Computed values

Within DFT (r2SCAN), an Al atom occupying a Mg lattice site in intermetallic MgYTl (P-62m) (11.1% Al-doped) is found to have a cell parameter a of 7.516 Å, a cell length c of 4.610 Å, an average distance from the impurity site to the 12 nearest atoms of 3.258 Å and a relative change in volume per atom of -0.703 %.
Hg3S2Te (P3m1) was studied in DFT (LDA), where its cell parameter a equals 4.253 Å, its cell length c equals 10.52 Å, its ρ_calc equals 7.997 g cm⁻³, its mean nearest-neighbour distance equals 2.558 Å and its shortest interatomic distance d_min equals 2.483 Å.